Calculated properties

We ran rigid-ion Morse (force field) on zirconium germanate [I-4m2] (remark: doubtful: it relaxed to a cell whose proportions differ from the given one's by over 8%) and found that its lowest zone-centre optic mode frequency (negative when imaginary) is 162.8 cm^-1.
We ran DFT-PBEsol on Ti2ZrHfO8 [P-4m2] ((110)-plane biaxial strain: -0.8%) and found that its lowest zone-centre optic mode frequency (negative when imaginary) is -128.6 cm^-1, its ⟨ε∞⟩ is 5.512 and its static refractive index n(0) averaged over directions is 2.348.
When PdF2-type magnesium fluoride (at 5 GPa) is calculated with DFT-PBEsol, the lowest zone-centre optic mode frequency (negative when imaginary) is 112.5 cm^-1, the ⟨ε∞⟩ is 2.108, the static refractive index n(0) averaged over directions is 1.452 and the linear birefringence (e-ray index minus o-ray index) is 0.000. Experiment gives MgF2 (P42/mnm) at ambient pressure a refractive index of 1.378 (at 1000 nm, Kodak Irtran 1) and a size of the birefringence of 0.012 (single crystal, at 589.3 nm). Experiment gives MgF2 (rutile, P42/mnm) at ambient pressure an electronic permittivity of 1.9.
When HgZn5STe5 [Cm] is calculated with Stillinger-Weber (force field), the lowest zone-centre optic mode frequency (negative when imaginary) is 44.76 cm^-1.
When half-Heusler CoTiAs (at 5 GPa) is calculated with DFT-PBEsol, the lowest zone-centre optic mode frequency (negative when imaginary) is 270.4 cm^-1 and the ⟨ε∞⟩ is 18.65.
When HfGeO4 [P-4m2] is calculated with DFT-PBE, the lowest zone-centre optic mode frequency (negative when imaginary) is 80.61 cm^-1.
We ran DFT-PBEsol on a freestanding sheet of germanium selenide and found that its lowest zone-centre optic mode frequency (negative when imaginary) is 70.92 cm^-1.
When copper aluminum oxide [R3m] is calculated with SevenNet-0 (machine-learned potential), the lowest zone-centre optic mode frequency (negative when imaginary) is 66.79 cm^-1.